DFT results

| crystal | symmetry | case | method | remark | ΔE_sub [eV] |
|---|---|---|---|---|---|
| ordered Sc0.875Ga0.125N | C2/m | substitutional C on the N site (CN) (site 2 of 4), 1/24 substitution | HSE | doubtful: it includes the strain energy of another functional's geometry | 4.47 |